We ran r2SCAN on cleavage along a (111) plane decorated with H interstitials in copper (#225) (Γ_H = 18.09 nm⁻² (1 per primitive 2D cell), cell charge q = 0, cleaved between atomic planes spaced by 2.06 Å) and found that its cohesive stress at a rigid separation of 0.25 Å is 13.0 GPa, its cohesive stress at a rigid separation of 0.45 Å is 16.0 GPa, its cohesive stress at a rigid separation of 0.51 Å is 16.1 GPa, its cohesive stress at a rigid separation of 0.65 Å is 15.5 GPa, its cohesive stress at a rigid separation of 0.9 Å is 12.8 GPa and its cohesive stress at a rigid separation of 1.4 Å is 6.68 GPa.